We ran DFT (r2SCAN) on Ta3Sn (Pm-3n) (at 6 GPa) and found that its calculated energy gap is 0.00 eV. Experiment gives Ta3Sn (A15, Pm-3n) at ambient pressure a band gap of 0 eV (a metal, no gap).
We ran hybrid DFT (HSE06) on Li2InGaS4 (I-42m) and found that its calculated energy gap is 3.19 eV.
We ran hybrid DFT (HSE06) on In5SbAs4 (I4/mmm) and found that its calculated energy gap is 0.00 eV.
We ran DFT (PBEsol) on IrNiCu3Al5 (Cm) (+4.5% shear strain between [100] and [010]) and found that its calculated energy gap is 0.00 eV.